Calculated properties

[HISS] C substituting for Si near the interface of nitrided SiO₂ with 4H-SiC(112̄0), 2.3 Å on the 4H-SiC side of interface 1 (remark: one site in one model; shallow levels aren't counted): stable charge with the Fermi level at the VBM of 4H-SiC = 1 e, stable charge with the Fermi level at the CBM of 4H-SiC = 0.00 e